Simulation summary

r²SCAN+rVV10 predicts that the reaction OH* + toluidine → C7H8N* + H2O (toluidine = p-toluidine) on methylated a-SiO2 (SiOCH model) with 2.8 Si-CH3 and 1.4 OH per nm² (lateral cell area: 1.45 nm²) (remark: this method missed its lab check on barriers; one patch of a glass that a learned potential made; the slab may have a lower form) has a reaction barrier from the adsorbed state of 1.92 eV and an apparent activation energy relative to the separated reactants of 0.89 eV.

ωB97M-V//r²SCAN+rVV10 with a CCSD(T) cluster correction gives the reaction GaCl3(g) + H* → GaCl2* + HCl(g) (exchange with a surface group; the two bonds swap partners) at a surface Si atom on H/Si(110) (1.25 nm² slab cell) (remark: not checked against measurements; a higher saddle may lie on the way; other bonds change too) an energy barrier measured from the adsorbed state of 1.76 eV, a TS energy vs. separated reactants of 1.18 eV, an activation energy of the reverse reaction starting from the adsorbed products of 1.16 eV and a ΔE‡_overall, largest rise from any state to a subsequent one, desorption step included of 1.76 eV.